1. rhombohedral Ba$_{2}$CuO$_{2}$F [No. 166]: r2SCAN ΔH$_{f}$ -2.58 eV per atom
2. NaHoTiO4 [P-421m]: r2SCAN ΔH$_{f}$ -3.29 eV per atom
3. cubic LiPdTe [No. 216]: r2SCAN ρ(300 K) 19.9 μΩ-cm
4. hexagonal Ba$_{3}$RhN$_{3}$ [No. 176]: r2SCAN+rVV10 mass density 5.94 g/cc, energy above the convex hull of competing phases 53 meV per atom, cohesive energy of the solid 4.44 eV per atom, total DOS at the Fermi energy 0.47 per eV per atom
5. monoclinic Li$_{3}$NiMnO$_{5}$ [No. 5]: r2SCAN+U net magnetization 0.00 μ_B/atom
6. rhombohedral AgBr [No. 166]: vdW-DF-cx ΔH$_{f}$ -0.24 eV per atom [measured: AgBr (Fm-3m): formation enthalpy = -23.78 kcal/mol (298.15 K)]
7. orthorhombic HoZn$_{2}$ [No. 74]: PBEsol, Reuss's bound at 300 K B$_{R}$ (300 K, PBEsol) 73 GPa
8. CdSiP2 [Pna21]: r2SCAN+rVV10 ΔH$_{f}$ -0.28 eV per atom [measured: CdSiP2 (I-42d): formation enthalpy = -108.8 kJ/mol]
9. Tl2GeF6 [P-3m1]: HSE06 computed minimum direct band gap 5.95 eV
10. orthorhombic GeH$_{2}$ [No. 63]: r2SCAN+rVV10 net magnetization 0.00 μ_B/atom
11. YTe5 [P4/nmm]: r2SCAN+rVV10 mean in-plane plasma energy ħω_p 8.54 eV
12. rhombohedral V$_{2}$Mo$_{2}$Os [No. 166]: r2SCAN mass density 11.29 g/cc, cohesive energy of the solid 5.99 eV per atom, total DOS at the Fermi energy 0.575 per eV per atom
13. Sc5Al3 [P63/mcm]: r2SCAN ΔH$_{f}$ -0.34 eV per atom
14. K2SnSe3 [Cmce]: r2SCAN+rVV10 volume per atom 29.3 A^3/atom
15. tetragonal HoBeSiH [No. 129]: r2SCAN (remark: 4f moments left out) net magnetization 0.00 μ_B/atom
16. orthorhombic DyReB$_{2}$ [No. 62]: r2SCAN rigidity modulus 144.1 GPa, Young's modulus E 354 GPa
17. monoclinic GeS [No. 12]: r2SCAN+rVV10 with independent particles and HSE06's gap, at long wavelengths long-wavelength birefringence in the independent-particle approximation 0.221, index of refraction n(λ → ∞) at the independent-particle level 2.74 [measured: GeS (Pnma): refractive index = 3.48 (at 589 nm)]
18. ThCr2Si2-type SmCo2P2: r2SCAN volume per atom 14.3 A^3/atom
19. tetragonal Tc$_{2}$PdAl$_{2}$ [No. 139]: anisotropic Eliashberg theory in PBEsol critical temperature within the anisotropic Migdal–Eliashberg formalism 0.0 K
20. trigonal Ir$_{3}$Zn$_{2}$Ge [No. 164]: r2SCAN net magnetization 0.00 μ_B/atom
21. hexagonal LaIr$_{3}$In$_{2}$ [No. 191]: r2SCAN ΔH$_{f}$ -0.39 eV per atom
22. orthorhombic Ti$_{3}$ON [No. 44]: r2SCAN volume per atom 11.2 A^3/atom
23. orthorhombic ScSI [No. 59]: r2SCAN, averaged at 300 K mean hole effective mass m$_{h}$* 0.47 m0
24. Pb2Sm2O7 [Fd-3m], temperature: 300: r2SCAN lattice thermal conductivity κ$_{L}$ in the c direction at 300 K from the phonon BTE with the r2SCAN functional 5.69 W/mK